{"formula": "PtTbC2", "sg": "#38", "case": "[100] axis strained uniaxially by +1%", "xc": "DFT-r2SCAN", "remark": "doubtful: the cells may be in different spin or electronic states, so their differences needn't come from the stated change", "net moment [μB per atom]": 1.46}
{"formula": "Ir4Fe3", "sg": "#139", "xc": "DFT-r2SCAN", "net moment [μB per atom]": 1.23}
{"formula": "Fe3SnGe", "sg": "R-3m", "case": "spins parallel", "xc": "DFT-HSE06", "net moment [μB per atom]": 1.58}
{"formula": "Al4Mn2Sc", "sg": "#139", "xc": "DFT-r2SCAN", "net moment [μB per atom]": 0.64}
{"formula": "CdFe5", "sg": "#65", "case": "in the Fe5Zn lattice", "xc": "vdW-DF-cx", "net moment [μB per atom]": 1.82}
{"formula": "MnNaCs2H6", "sg": "#164", "case": "(0001) biaxial strain, ε = +1.5%", "xc": "mBJ", "net moment [μB per atom]": 0.20}
{"formula": "ordered Ba0.5Sr0.5FeO3", "sg": "#123", "case": "+6.75% [001]/[100] shear strain", "xc": "DFT-r2SCAN", "net moment [μB per atom]": 0.78}
{"formula": "In2Pd4SmMg", "sg": "#166", "xc": "LDA (VWN)", "net moment [μB per atom]": 0.71}
{"formula": "AgRuF6", "sg": "#163", "xc": "DFT-PBEsol", "net moment [μB per atom]": 0.38}
{"formula": "Al6AgCo", "sg": "#160", "xc": "DFT-PBEsol", "net moment [μB per atom]": 0.10}
{"formula": "Pd2Co9Fe", "sg": "#156", "xc": "DFT (LDA)", "net moment [μB per atom]": 1.44}
{"formula": "Fe2YSrO5", "sg": "#123", "xc": "WC", "net moment [μB per atom]": 0.80}
{"formula": "CuNpPO", "sg": "#129", "xc": "DFT (LDA)", "net moment [μB per atom]": 0.76}
{"formula": "TiRhCoCu", "sg": "F-43m", "xc": "SCAN", "net moment [μB per atom]": 0.17}
{"formula": "L21 GaMnCo2", "lab value": "saturation moment per atom 1.01 μB (L21, spontaneous magnetisation at 4.2 or 5 K)", "xc": "optB88-vdW+SOC", "net moment [μB per atom]": 1.01}
{"formula": "CoFe3Ir4Sr8", "sg": "#160", "xc": "DFT-PBEsol", "net moment [μB per atom]": 0.64}
{"formula": "Ag3Mn2Hf", "sg": "#123", "xc": "DFT-PBEsol", "net moment [μB per atom]": 0.00}
{"formula": "NiPt4Co2Fe", "sg": "#10", "case": "(100) biaxial strain, ε = +1%", "xc": "N12", "net moment [μB per atom]": 1.06}
{"formula": "CrRaS2", "sg": "#129", "case": "↑↓↑↓ spin stacking of (100) planes", "xc": "DFT-HSE06", "net moment [μB per atom]": 0.00}
{"formula": "CaCoNiGe2", "sg": "P42/mmc", "xc": "DFT-r2SCAN", "net moment [μB per atom]": 0.22}
{"formula": "HfFe2Al", "sg": "Fm-3m", "case": "+1% uniaxial strain along [110]", "xc": "DFT-PBEsol", "net moment [μB per atom]": 0.22}
{"formula": "CuS2C2O6F6", "sg": "#2", "case": "[010] axis strained uniaxially by -1%", "xc": "rev-vdW-DF2", "net moment [μB per atom]": 0.06}
{"formula": "Mn5Au6", "sg": "#71", "xc": "OFR2", "net moment [μB per atom]": 0.38}
{"formula": "Pd2FeTi", "sg": "#139", "xc": "r2SCAN-L", "net moment [μB per atom]": 0.59}